{"formula": "F2MoO", "sg": "Cmcm", "case": "temperature: 300", "xc": "Boltzmann equation in r²SCAN+U+rVV10", "mean phonon linewidth normalized by frequency (Γ/ω) at T = 300 K in r2SCAN+U with dispersion corrections [%]": 3.2, "κ_C/(κ_P + κ_C) at T = 300 K (r2SCAN+U phonon BTE) [%]": 5.42}